Calculated properties

At the r²SCAN level, La4Te2Se2H3F [No. 8] (remark: doubtful) shows a reciprocal of the direction-averaged inverse hole effective mass of 1.086 m_0.

At the SevenNet-l3i5 (machine-learned potential) level, SrPt2Cu3 [No. 191] (keeping the SrPt2Au3 lattice) shows a lowest optical-branch frequency at the BZ center (negative for an imaginary mode) of 26.66 1/cm.

According to r2SCAN+rVV10, Mg3Zn3Se4Te2 [No. 156] has a reciprocal of the direction-averaged inverse hole effective mass of 0.335 m_0.

According to GGA-PBEsol, Hf4PtZn [Cmmm] has a V/N of 19.0 Å^3/atom.

According to r2SCAN+rVV10, ordered Sn0.8Ge0.2Se [No. 79] (remark: doubtful: it includes the strain energy of another functional's geometry) has a formation enthalpy of -0.38 eV/atom.

According to PET-MAD-S 1.6 (machine-learned potential), SrAgSi [No. 194] has a modulus of rigidity (Hill average) of 28.69 GPa, a polycrystalline Young's modulus (Hill) of 73.40 GPa, an elastic stiffness coefficient c11 of 107.0 GPa, an elastic stiffness coefficient c12 of 56.47 GPa, an elastic stiffness coefficient c13 of 31.62 GPa and an elastic stiffness coefficient c33 of 68.19 GPa.

At the GGA-PBEsol level, Au3Cu [No. 139] ((100) plane strained biaxially by +2.4%, remaining dimensions unchanged) shows a DOS within ~0.2 eV of E_F of 0.286 states/eV per atom, an average electron speed at the Fermi level of 11.02 10⁵ m/s, a strain energy of 18.08 meV/atom and an average of the two in-plane principal stresses (tension taken as positive) of 7.213 GPa.

At the GGA-PBEsol level, Zr2PdNi3Al2 [P3m1] shows a lowest optical-branch frequency at the BZ center (negative for an imaginary mode) of 109.2 1/cm, an e-ph resistivity at 300 K (I ∥ ab) of 22.60 μΩ cm, a c-axis resistivity due to electron-phonon scattering at 300 K of 31.55 μΩ cm, an electron-phonon coupling constant λ of 0.442 and an average distance an electron travels between collisions at 300 K of 4.687 nm.

At the r²SCAN level, VTa3Nb2C3 [No. 156] shows a formation enthalpy of -0.64 eV/atom.

At the r²SCAN level, MnAu5 [No. 189] (under an applied pressure of 9 GPa) (remark: doubtful; without LO-TO splitting) shows an ω_max(Γ) of 186 1/cm.

At the GGA-PBEsol level, Sr3Ca3GeS8 [No. 166] (remark: without LO-TO splitting) shows an ω_max(Γ) of 275 1/cm.

At the r²SCAN level, BaPt2Al2 [No. 139] (keeping the BaPt2Zn2 lattice) shows an e-ph resistivity at 300 K (I ∥ ab) of 16.66 μΩ cm, a c-axis resistivity due to electron-phonon scattering at 300 K of 37.43 μΩ cm, an electron-phonon coupling constant λ of 0.495 and an average distance an electron travels between collisions at 300 K of 6.329 nm.